First-principles data

r2SCAN gives TaMoB2 (space group Amm2) a centroid of the occupied tantalum d states of -3.90 eV.